Simulation summary

- ordered Ba0.5Ca0.5CuSi in No. 164, neutral Ca self-interstitial (Ca_i), 24-atom simulation cell: r2SCAN DOS within ~0.4 eV of EF 0.468 states/eV per atom
- molybdenum mononitride (MoN) in No. 156, Ge atom occupying a Mo lattice site (GeMo), site fraction 1/18: PBEsol DOS within ~0.4 eV of EF 0.507 states/eV per atom
- PoSe3 in No. 229, Ag atom occupying a Po lattice site (AgPo), site fraction 1/16: r2SCAN (remark: doubtful: the cells may differ in a second way, such as a distortion that only some of them made, so their differences needn't come from the stated change) cell parameter a 5.923 angstrom, average of the 6 shortest interatomic distances from the doping site 2.744 angstrom, volume change per atom 0.302 %
- Ag7Cu in No. 65: r2SCAN E_f 0.04 eV/atom
- SrCa2Au in No. 62, (0 1 0) surface plane, t_film = 9.9 Å: r2SCAN work function 2.70 eV
- vanadium diselenide (VSe2), two-dimensional crystal: r2SCAN maximum site-projected spin moment 1.124 μB
- Sr2CaAg6 in P6/mmm: r2SCAN E_f -0.26 eV/atom
- Np2Pd2In in No. 127, Ga atom occupying an In lattice site (GaIn), site fraction 1/6: PBEsol (remark: not the ground state) DOS within ~0.4 eV of EF 2.872 states/eV per atom, spin polarisation in the vicinity of the Fermi level 77.74 %, M_tot per cell 46.8 μB, maximum site-projected spin moment 3.433 μB
- Ni2ZrGe2 in No. 139, (1 0 0) surface plane, t_film = 3.8 Å: PBEsol work function 4.46 eV
- Sr3Ag8In3 in No. 12, neutral In vacancy defect (VIn) (next to 6 Ag and 2 In), 28-atom cell, chemical potentials of the pure elements: PBEsol formation energy 1.15 eV
- MgLu2TiO6 in No. 148, (11-20) surface plane, t_film = 10.9 Å: HISS CBM depth below vacuum 1.88 eV
- Ge4Si5C3 in No. 156, neutral Si vacancy defect (VSi) (site 2 of 5), 48-atom simulation cell: MVS DOS within ~0.4 eV of EF 0.150 states/eV per atom
- Sc3Zn9Al2 in C2/m, neutral Zn vacancy (5-fold site), 28-atom cell, from the pure elements: r2SCAN formation energy 1.38 eV
- CdSn4Te5 in I4, (110) surface, 20.9 Å film: HSE12s computed min. direct gap 0.749 eV
- Ba2ScIrO6 in No. 225: BEEF-vdW DOS within ~0.4 eV of EF 0.368 states/eV per atom, spin polarisation in the vicinity of the Fermi level -43.21 %, maximum site-projected spin moment 1.082 μB
- TiCu2 in P6/mmm: PBEsol (remark: without LO-TO splitting) highest phonon wavenumber at q = 0 (without LO–TO splitting) 249 1/cm
- Ti3TaC2N2 in No. 166: r2SCAN cell parameter a 3.056 angstrom, lattice parameter c 29.90 angstrom
- CsCl-type RhIn in No. 221, Ni atom occupying a Rh lattice site (NiRh), Ni doping level: 25%: mTASK DOS within ~0.4 eV of EF 0.515 states/eV per atom
- Zn2InSb2 in No. 164, (11-20) surface plane, t_film = 6.5 Å: r2SCAN DOS within ~0.2 eV of EF 0.349 states/eV per atom
- Ir3PtGe4 in No. 6, neutral Pt vacancy defect (VPt), 32-atom simulation cell: HSE06 DOS within ~0.4 eV of EF 0.280 states/eV per atom
- majindeite (Mg2Mo3O8): DD-RSH-CAM+SOC (remark: doubtful: this method may have relaxed the cell to another structure than the given one) computed widest DOS gap near the Fermi level EF 2.299 eV, computed HOMO-LUMO gap 2.299 eV
- ordered Pb2CdO2Br1.5Cl0.5 in No. 1: r2SCAN+rVV10 average electron effective mass 0.44 m0
- AgAuSn in No. 216, (1 1 0) surface plane, t_film = 6.8 Å: mBEEF computed electronic band gap 0.00 eV
- Mg5Bi, film with its surfaces parallel to the (10-10) planes, thickness ≈ 8 Å, indexed as {11-20} in the underlying hexagonal cell: MGGAC DOS within ~0.2 eV of EF 0.358 states/eV per atom